Simulation summary

A Ni-on-Pt substitution (NiPt) (site 2 of 2) in FePt3 [P4/mmm] (substitution level 1/24) was studied in DFT (r2SCAN), where its lattice constant a equals 3.896 Å, its lattice constant c equals 3.827 Å, its mean distance from the doped site to its 12 nearest neighbours equals 2.699 Å and its change in volume per atom equals -0.890 %.
A Sn-on-Sc substitution (SnSc) in thortveitite-type Sc2Ge2O7 (substitution level 1/6) was studied in hybrid DFT (HSE06), where its lattice constant a equals 6.625 Å, its lattice constant b equals 8.733 Å, its lattice constant c equals 4.909 Å, its mean distance from the doped site to its 6 nearest neighbours equals 2.271 Å and its change in volume per atom equals 1.188 %.
HfPd4In3 [I4/mmm] was studied in DFT (r2SCAN), where its lattice constant a equals 4.656 Å and its lattice constant c equals 12.93 Å.
Within DFT (r2SCAN), Mn6B2Si [Immm] is found to have a lattice constant a of 6.648 Å, a lattice constant b of 6.758 Å and a lattice constant c of 7.496 Å.
Within DFT (r2SCAN), a S-on-N substitution (SN) (3-fold site) in a sheet of W2N3 (substitution level 1/21) is found to have a lattice constant a of 2.901 Å, a height between the outermost atoms of 5.721 Å, a mean distance from the doped site to its 3 nearest neighbours of 2.414 Å and a change in area per atom of 0.442 %.
Within DFT (r2SCAN), CuF3 [R-3c] is found to have a lattice constant a of 5.018 Å and a lattice constant c of 12.97 Å.
Ca2MgS3 [P-3m1] was studied in DFT (r2SCAN), where its lattice constant a equals 3.913 Å and its lattice constant c equals 9.589 Å.
Within DFT (r2SCAN), a Zn-on-Al substitution (ZnAl) in In2GaAl2As5 [I-4m2] (substitution level 1/6) is found to have a lattice constant a of 4.121 Å, a lattice constant c of 29.36 Å, a mean distance from the doped site to its 4 nearest neighbours of 2.470 Å and a change in volume per atom of -0.139 %.
An Au-on-Cu substitution (AuCu) in PdCuF6 [R-3] (substitution level 1/4) was studied in DFT (r2SCAN), where its lattice constant a equals 4.972 Å, its lattice constant c equals 13.86 Å, its mean distance from the doped site to its 6 nearest neighbours equals 2.128 Å and its change in volume per atom equals 3.068 %.
Within DFT (r2SCAN), RbKAgP [P21/m] is found to have a lattice constant a of 6.260 Å, a lattice constant b of 6.010 Å and a lattice constant c of 6.523 Å.
Within DFT-PBEsol, an Au-on-Cu substitution (AuCu) in MgAgCu [P4/nmm] (substitution level 1/8) (remark: doubtful: the k-mesh, or the interpolation on it, may be too coarse) is found to have a lattice constant a of 3.203 Å and a lattice constant c of 9.175 Å.
Within DFT (r2SCAN), AgAuAl2O4 [P-6m2] is found to have a lattice constant a of 2.890 Å, a lattice constant c of 12.24 Å, a density of 7.931 g/cm³, a mean distance to the nearest neighbour of 1.967 Å and a shortest distance between two atoms of 1.916 Å.
Within DFT (r2SCAN), In substituting for Au in BaAuZn2Ge [I4mm] (1 in 5) is found to have a lattice constant a of 4.457 Å, a lattice constant c of 11.26 Å, a mean distance from the doped site to its 5 nearest neighbours of 2.774 Å and a change in volume per atom of 1.598 %.
Within DFT (r2SCAN), a Tl-on-Cd substitution (TlCd) (site 3 of 5) in Cd5ZnS5Te [P3m1] (substitution level 1/20) is found to have a lattice constant a of 4.184 Å, a lattice constant c of 20.69 Å, a mean distance from the doped site to its 4 nearest neighbours of 2.718 Å and a change in volume per atom of 1.022 %.
A Cl-on-Te substitution (ClTe) (3-fold site) in Fe3Te4 [R-3] (substitution level 1/16) was studied in DFT (r2SCAN), where its lattice constant a equals 10.06 Å, its lattice constant c equals 11.21 Å, its mean distance from the doped site to its 3 nearest neighbours equals 2.392 Å and its change in volume per atom equals 0.117 %.
Within DFT (r2SCAN), Al substituting for Fe (site 1 of 2) in Fe4CoNi15 [P4/mmm] (25% Al) is found to have a lattice constant a of 3.510 Å, a lattice constant c of 17.57 Å, a mean distance from the doped site to its 12 nearest neighbours of 2.496 Å and a change in volume per atom of 0.274 %.
A S-on-O substitution (SO) (5-fold site) in palmierite-type Ba3Nb2O8 [R-3m] (dopant: S, 12.5%) was studied in hybrid DFT (HSE06), where its lattice constant a equals 6.598 Å, its lattice constant c equals 21.03 Å, its mean distance from the doped site to its nearest neighbour equals 2.328 Å and its change in volume per atom equals 11.27 %.
Ca substituting for Ba (14-fold site) in Ba5Ag3 [P63/mcm] (1 in 20) was studied in DFT (r2SCAN), where its lattice constant a equals 9.970 Å, its lattice constant c equals 7.531 Å, its mean distance from the doped site to its 14 nearest neighbours equals 3.782 Å and its change in volume per atom equals -1.155 %.
Within DFT (r2SCAN), Au substituting for Cu in IrCuZn6 [Pmm2] (1 in 4) is found to have a lattice constant a of 4.293 Å, a lattice constant b of 5.319 Å, a lattice constant c of 4.782 Å, a mean distance from the doped site to its 12 nearest neighbours of 2.734 Å and a change in volume per atom of 1.520 %.
Within r2SCAN+D3(BJ), 1T-ZrTe2 [P-3m1] is found to have a lattice constant a of 3.986 Å and a lattice constant c of 6.720 Å. In experiments on it, a = 3.95 Å (CdI2 type).
rock-salt ZnS [Fm-3m] was studied in DFT (r2SCAN), where its lattice constant a equals 5.062 Å, its density equals 4.989 g/cm³, its mean distance to the nearest neighbour equals 2.531 Å and its mean distance from Zn to its 6 nearest neighbours equals 2.531 Å. Experimentally, ZnS (hexagonal, P63mc) has a density of 3980 kg/m³ (298 K).
Within hybrid DFT (HSE06), Cd4MnS4Se [I-4] is found to have a lattice constant a of 9.305 Å, a lattice constant c of 5.885 Å, a density of 4.639 g/cm³, a mean distance to the nearest neighbour of 2.510 Å and a shortest distance between two atoms of 2.452 Å.
Sc2Ta3C4 [C2/m] was studied in DFT (r2SCAN), where its lattice constant a equals 10.53 Å, its lattice constant b equals 3.164 Å and its lattice constant c equals 7.884 Å.
Within DFT (r2SCAN), Sc4SiPS2 [I-4m2] is found to have a lattice constant a of 5.304 Å, a lattice constant c of 10.64 Å, a density of 3.362 g/cm³, a mean distance to the nearest neighbour of 2.639 Å and a shortest distance between two atoms of 2.626 Å.